- CH<sub>3</sub>-functionalized a-SiO<sub>2</sub> with 4.1 Si-CH<sub>3</sub> sites per nm², C atom (in C4H8O; bonded to H, O and C, and to C of the surface) of reacted butanal (turned into C5H11O (with CH3 from the slab, on Si)), θ = 0.69 nm⁻²: r²SCAN ΔSCF on r²SCAN+rVV10 geometries (remark: its lab check passed, but had no case like this; one small patch, and a learned potential made the glass; other products may be lower) BE(C 1s) relative to E<sub>vac</sub> of the surface prior to adsorption (single-line experimental calibration) 291.03 eV